First-principles data

PBEsol on HSE06 geometries gives C on Al's site in α-Al2O3 [R-3c] (charge +3, spin 1, about C1 symmetry, nucleus: Al with 6 O at 1.83 to 1.99 Å, 1.85 Å from the atom with the most spin) (remark: the isotropic part lacks core polarization) an isotropic hyperfine parameter a for ²⁷Al of -10.7 MHz and a ²⁷Al anisotropic hyperfine constant b (A∥ = a + 2b) of 0.41 MHz. PBEsol on HSE06 geometries gives Al_N in w-AlN (charge +1, spin 3/2, about C3v symmetry, nucleus: Al with 4 N at 1.88 to 2.12 Å and 4 Al at 2.39 to 2.61 Å, 2.39 Å from the atom with the most spin) (remark: the isotropic part lacks core polarization) an isotropic hyperfine parameter a for ²⁷Al of 8.88 MHz and a ²⁷Al anisotropic hyperfine constant b (A∥ = a + 2b) of 5.37 MHz.